Computed values

- tetragonal trirutile CrO₆Ta₂: r²SCAN shear modulus 112 GPa, Young's modulus 287 GPa
- CuLaSe₃Sr (Pnma, orthorhombic): r²SCAN energy of formation -1.82 eV per atom
- B19 IrW: GGA-PBEsol net moment 0.00 μB per atom
- C₅Hf₄Ti (I4/m, tetragonal): r²SCAN adsorption energy of F by r2SCAN -0.992 eV
- Pd7Au5 (C2/m): r²SCAN bulk modulus 171 GPa
- LaN₂P (C2/c, monoclinic): r²SCAN energy of formation -1.17 eV per atom
- AgCd₂Li₉ (P3̄m1, trigonal): r2SCAN+rVV10 density 3.11 g/cm³, energy above competing phases 5 meV/atom, cohesive energy 1.83 eV/atom, states at Fermi level 0.40 per eV per atom
- Ga₇InO₂₈Si₈ (P1, triclinic): r²SCAN energy of formation -2.55 eV per atom
- LiNbO₆Te (R3, rhombohedral): HSE06 with spin-orbit coupling excess of the least direct gap over the band gap by HSE06 with spin-orbit coupling 0.33 eV, narrowing of HSE06's band gap by spin-orbit coupling 0.00 eV
- ScMn2Ga5 (I4/mmm), interstitial H: r²SCAN binding energy of one added H atom -0.63 eV, volume that one added H atom takes up 3.1 Å³, change of the cell's net moment with one H atom added 0.14 μB
- (0001)-oriented AlCuTm surface (P6̄2m, hexagonal): r²SCAN surface energy 1.66 J/m²
- (110)-oriented CuPd₆Sc surface (Fm3̄m, cubic): r²SCAN surface energy 1.65 J/m²
- Cu4Al7SbO16 (P2/m): PBE0 calculated band gap 1.38 eV
- Mo2Si (I4/mcm), (103) surface: r²SCAN surface energy 2.79 J/m²
- IrSn₁₅Te₁₆ (Im3̄m, cubic): r2SCAN+rVV10 shear modulus 28 GPa, Young's modulus 69 GPa
- Bi2Ge2S5 (P-3m1), neutral S vacancy, S-rich: HSE06+D3 defect formation energy 1.56 eV
- O₂₆SZn₂₇ (F4̄3m, cubic): HSE calculated band gap 2.20 eV
- SrCaYRuO6 (Pc), (11-3) surface: r²SCAN surface energy 1.31 J/m²
- LaAl2Ge2 (P-3m1): r²SCAN density 4.99 g/cm³, energy above competing phases -34 meV/atom, cohesive energy 4.32 eV/atom, states at Fermi level 0.35 per eV per atom
- BiSc₂Te (P6₃/mmc, hexagonal), no spin: r2SCAN+rVV10 energy of formation -1.10 eV per atom
- Y2Ge (P-62m), compare: mixture: GGA-PBEsol volume in PBEsol 24.68 Å³ per atom, formation energy in PBEsol -0.702 eV per atom, largest moment on an atom in PBEsol 0.13 μB
- BiScSe3 (R3m): rev-vdW-DF2 density 6.18 g/cm³, energy above competing phases 41 meV/atom
- CuO₈P₂SrZn (P1̄, triclinic): r²SCAN shear modulus 46 GPa, Young's modulus 119 GPa
- SrMnGe2O6 (C2/c): r2SCAN+U+rVV10 bulk modulus 106 GPa
- NiSc₂Si₃ (Pmmn, orthorhombic): r²SCAN volume 15.8 Å³ per atom
- hexagonal yttrium oxysulfide: derived from HSE06, and from the study of doping limits (r2SCAN, against HSE06's band edges) span between the two doping limits 4.51 eV
- nickel stannate (R3̄, rhombohedral): HSE (remark: without LO-TO splitting) top optical phonon 649 cm⁻¹
- Au₆CuIn₂ (P4₂/mnm, tetragonal), neutral In monovacancy (V_In), In-rich: r²SCAN defect formation energy 0.87 eV
- barium cyanamide (I4/mcm, tetragonal): r²SCAN net moment 0.00 μB per atom
- thallium indium disulfide-III: r²SCAN shear modulus 25 GPa, Young's modulus 65 GPa
- AgInTeSe (I212121), (101) surface: r2SCAN+rVV10 surface energy 0.43 J/m²
- indium nitride (F4̄3m, cubic): HSE calculated least direct gap 0.47 eV, calculated band gap with spin-orbit coupling 0.47 eV [experiment: band gap 0.61 eV (zincblende, direct)]